* rearranged form of fluorinated wurtzite ZnO(10-10), with F, after adsorbing 0.7 HF per nm², reaction HF(g) → HF(surface, split or whole), 1.34 nm² cell: HSE06//r2SCAN+rVV10 (remark: not checked against measurements; a rebuilt layer, which a real surface needn't reach) mean reaction energy between zero coverage and this coverage -1.11 eV
* step from cyclo[CCHCH(O)CHCH]* and O* (initial state) to cyclo[CCCH(O)CHCH]* and OH* (final state) on the Mo(321) facet: optB88-vdW//rev-vdW-DF2 (remark: not checked against measurements) energy of reaction with all species adsorbed separately 0.00 eV
* Rh (Fm-3m, cubic), substitutional Ca on the Rh site at the (111) intrinsic stacking fault: r2SCAN meta-GGA net atomic charge of Ca from Bader analysis, site nearest the fault plane 1.19 e, shortest interatomic distance from Ca at the site adjacent to the fault plane (closest site) 2.747 Å, Bader charge of Ca far from the fault 1.20 e, shortest interatomic distance to Ca at a site far from the fault 2.741 Å, relaxation volume Ω_rel in the bulk-like region distant from the fault 7.4 Å³
* methylated a-SiO2 (SiOCH model) with 2.8 Si-CH3 and 1.4 OH per nm², p-toluidine adsorbed, 1.45 nm² supercell: r2SCAN+rVV10 (remark: not checked against measurements; one patch of a glass that a learned potential made; the slab may have a lower form) non-dissociative adsorption energy (negative if bound) -1.03 eV
* Ni3Si (Pm-3m, cubic), H at a vacancy trap on the Ni sublattice, H at a site neighboring 5 Ni: r2SCAN meta-GGA partial charge on hydrogen from Bader analysis -0.19 e, volume of the H atom's Bader basin 3.2 Å³
* Gd-doped m-Hf0.5Zr0.5O2 (P21/c), 6.25 cat% Gd, with 1.56% compensating O vacancies, epitaxial constraint: polar phase (001), biaxial strain 0%, orientation of lowest energy for this phase, 1 SQS, Hf15Zr15Gd2O63: DFT-LDA (remark: not checked against measurements) ΔE vs. polar Pca21 film -21.8 meV per formula unit
* organosilicate glass (SiCOH) with one methyl group to each Si (modelled as Si22C22O33H66), one CO molecule, at one cell's bottleneck, centred 1.76 Å from the nearest atom of the undisturbed glass, closest contact O to H 2.34 Å: PBE0-D3(BJ) on r2SCAN+rVV10 geometries (remark: not checked against measurements; the glass is a bond-switching model) gas permeation barrier, taken as the maximum insertion energy along the easiest path through the glass with respect to the free gas 0.18 eV, activation energy for diffusion, from the most stable site to the top of the easiest path through the glass 0.44 eV
* the gas-phase reaction WHF3 → WF2 + HF: ωB97M-V//PBE0-D3(BJ) (remark: not checked against measurements; spin-orbit coupling is treated only roughly; a ground state's spin is unsure) molar enthalpy of reaction, Δ_rH_m, at 298 K 233.0 kJ mol⁻¹, G(products) − G(reactants) at 298 K and 1 bar 201 kJ mol⁻¹, G(products) − G(reactants) at 500 K and 1 bar 181 kJ mol⁻¹, G(products) − G(reactants) at 700 K and 1 bar 162 kJ mol⁻¹